We ran RPBE on rescaled r2SCAN geometries on I bound to the Al vacancy in RuAl (space group Pm-3m, #221) (I coordinated by 8 Ru and 6 Al) (remark: not checked against measurements; the lowest interstitial has a host atom off its site, which may take a high barrier to reach; the small cell strains the interstitial, raising its energy; the lone vacancy reconstructs, with one Ru atom moved from its own site to a site of Al) and found that its binding energy of interstitial I to the vacancy (positive if they attract, without zero-point energy) is 8.18 eV and its binding energy of interstitial I to the vacancy (positive if they attract, with zero-point energy from r2SCAN) is 8.18 eV.